Simulation summary

bismuth-II was studied in PBEsol+D3(BJ), where its N(E) within ~0.4 eV of E_F equals 0.543 states/eV per atom. Within LDA, TiSnS4 in #12 is found to have a N(E) within ~0.4 eV of E_F of 0.255 states/eV per atom. Within GGA-PBEsol, TiW2NbCo8 in #160 is found to have a N(E) within ~0.4 eV of E_F of 1.477 states/eV per atom, a spin polarization ratio near the Fermi energy of -11.77 % and a largest on-site spin moment of 0.457 μ_B. TaWN2 in #25 (biaxial ε_∥ = +1.5%, (001) plane) was studied in GGA-PBE, where its N(E) within ~0.4 eV of E_F equals 0.406 states/eV per atom, its strain energy E_s equals 11.55 meV atom⁻¹ and its average in-plane stress (σ_xx + σ_yy)/2 (tensile > 0) equals 11.15 GPa. tellurium (Te) in #12 was studied in LDA, where its N(E) within ~0.4 eV of E_F equals 0.540 states/eV per atom, its Hill-averaged shear modulus G_H equals 10.99 GPa, its E_Hill equals 31.03 GPa, its ΔE (vs. P3121 phase) equals 14.04 meV atom⁻¹, its Poisson's ratio (Hill) equals 0.412 and its longitudinal wave speed c_L in a polycrystal equals 3.295 km/s. When Te (A8, P3121) is measured, the shear modulus is 16.7 GPa. When Te (P3121) is measured, the Young's modulus is 41 GPa. When Te (hexagonal, P3121) is measured, the Poisson's ratio is 0.33 and the longitudinal speed of sound is 2610 m/s (293 K). Within r2SCAN+D3(BJ), ordered W0.5Mo0.5Se0.75Te1.25 in #6 (biaxial ε_∥ = +0.75%, (001) plane) is found to have a N(E) within ~0.4 eV of E_F of 0.256 states/eV per atom, a strain energy E_s of 1.533 meV atom⁻¹ and an average in-plane stress (σ_xx + σ_yy)/2 (tensile > 0) of 1.360 GPa. chromium mononitride (CrN) in #139 was studied in GGA-PBEsol, where its N(E) within ~0.4 eV of E_F equals 0.625 states/eV per atom and its largest on-site spin moment equals 2.006 μ_B. When CrN (phase not stated) is measured, the ordered moment is 2.36 μB (for Cr, 4.2 K, low-temperature distorted phase, neutron diffraction). Within r²SCAN, WTiRu2O8 in P2/m (-1.5% uniaxial strain along [001]) is found to have a N(E) within ~0.4 eV of E_F of 0.527 states/eV per atom, a strain energy E_s of 1.090 meV atom⁻¹ and a σ (uniaxial, tension positive) of -1.738 GPa. TiCo6Ge3Si3 in #187 (6 GPa) was studied in GGA-PBEsol, where its N(E) within ~0.4 eV of E_F equals 0.705 states/eV per atom, its spin polarization ratio near the Fermi energy equals -0.75 % and its largest on-site spin moment equals 0.241 μ_B. chromium ditelluride (CrTe2) in #205 was studied in rev-vdW-DF2, where its N(E) within ~0.4 eV of E_F equals 0.595 states/eV per atom, its spin polarization ratio near the Fermi energy equals -3.22 %, its largest on-site spin moment equals 2.659 μ_B and its energy difference ΔE with respect to the octahedral 1T phase equals 52.05 meV atom⁻¹. Within SCAN, Sb4Ga3As7 in #160 is found to have a N(E) within ~0.4 eV of E_F of 0.264 states/eV per atom. Sn5CdO6 in #99 was studied in optB88-vdW, where its N(E) within ~0.4 eV of E_F equals 0.148 states/eV per atom.